hexagonal Mn3Ge by HSE06 hybrid DFT (remark: without LO-TO splitting) => highest phonon wavenumber at q = 0 (without LO–TO splitting) 236 1/cm
RuAl2 (space group Fddd), +1% biaxial strain in the (100) plane, other dimensions held by MACE-MPA-0 (machine-learned potential) (remark: without LO-TO splitting) => highest phonon wavenumber at q = 0 (without LO–TO splitting) 356 1/cm
BiAg3Se4 (space group I-42m) by PET-OMAD-S (machine-learned potential) (remark: without LO-TO splitting) => highest phonon wavenumber at q = 0 (without LO–TO splitting) 175 1/cm
Al3As2Sb (space group Imm2), biaxially strained by +4.5% in the (010) plane by r2SCAN meta-GGA (remark: without LO-TO splitting) => highest phonon wavenumber at q = 0 (without LO–TO splitting) 334 1/cm
CrMoN (space group P4/nmm) by r2SCAN meta-GGA (remark: without LO-TO splitting) => highest phonon wavenumber at q = 0 (without LO–TO splitting) 560 1/cm
PtLa2Te (space group R-3m) by DFT (PBEsol) (remark: without LO-TO splitting) => highest phonon wavenumber at q = 0 (without LO–TO splitting) 142 1/cm
InZn2Zr3 (space group P4/mmm) by DFT (PBEsol) (remark: without LO-TO splitting) => highest phonon wavenumber at q = 0 (without LO–TO splitting) 203 1/cm
Ag4NaBr5 (space group I4/mmm), fixed NaAg4Cl5 cell by r2SCAN meta-GGA (remark: without LO-TO splitting) => highest phonon wavenumber at q = 0 (without LO–TO splitting) 221 1/cm
La6InAgZn4 (space group I4/mmm), +2.4% uniaxial strain along [001] by DFT (PBEsol) (remark: without LO-TO splitting) => highest phonon wavenumber at q = 0 (without LO–TO splitting) 136 1/cm
AgS2 (space group Pa-3) by DFT (PBEsol) (remark: without LO-TO splitting) => highest phonon wavenumber at q = 0 (without LO–TO splitting) 534 1/cm
stannite CZGeS (space group I-42m), +2.4% axial strain in the [001] direction by HSE06 hybrid DFT (remark: without LO-TO splitting) => highest phonon wavenumber at q = 0 (without LO–TO splitting) 386 1/cm
Ru3NbSi4 (space group R3) by SevenNet-l3i5 (machine-learned potential) (remark: without LO-TO splitting) => highest phonon wavenumber at q = 0 (without LO–TO splitting) 383 1/cm